a mean-field microkinetic model on r²SCAN+rVV10//rev-vdW-DF2 (worse than guessing on published processes) gives thermal ALD, NiCp2/O₃, Ni on Ni(111) (doses: 10 Pa for 2 s then 100 Pa for 10 s, with 5 s purges) (remark: this model missed its lab check; the growth of metal is probably false, as such processes give oxides; the model has no sink for the precursor's carbon, so any that stays limits growth; saturation is unsure, as dense layers rebuild the surface; self-limited growth) a net Ni growth per cycle (300 °C) of 2.2 atoms/nm² and a net Ni growth per cycle (400 °C) of 2.4 atoms/nm².

a mean-field microkinetic model on r²SCAN+rVV10//rev-vdW-DF2 (worse than guessing on published processes) predicts that thermal ALD of NiSi on Ni/Si-terminated NiSi(010) (axes b < a < c) from NiCp2, then SiH2I2 (doses: 10 Pa for 2 s then 100 Pa for 10 s, with 5 s purges) (remark: this model missed its lab check; growth from the precursor alone may be false; the model has no sink for the precursor's carbon, so any that stays limits growth; some by-products' volatility is assumed; no growth of NiSi; that may be false, as this functional puts deposition too far uphill) has a net Ni growth per cycle (100 °C) of 0.00 atoms/nm² and a net Si growth per cycle (100 °C) of 0.00 atoms/nm².